[r2SCAN] tetragonal WMn₄SiB₂ in I4/mcm, no. 140: crystallographic density D_x = 8.35 g/cm^3, decomposition energy ΔE_d (compound minus competing phases) = 121 meV per atom, E_coh = 5.00 eV/atom, N(E_F) = 0.43 per eV per atom
[r2SCAN] tetragonal RbCuC₂ in P4₂/mmc, no. 131: crystallographic density D_x = 2.88 g/cm^3, decomposition energy ΔE_d (compound minus competing phases) = 264 meV per atom, E_coh = 4.74 eV/atom
[r2SCAN+rVV10] orthorhombic ScO(OH) in Cmc2₁, no. 36: volume per atom = 10.5 Å³/atom
[r2SCAN+rVV10] rhombohedral W₂Te₃Se in R3m, no. 160: layer exfoliation energy = 21.3 meV/Å²